Ag replacing Cu in CuCr2O4 (No. 141) (substitution level 1/4) was studied in r²SCAN+rVV10, where its substitution energy equals 1.29 eV.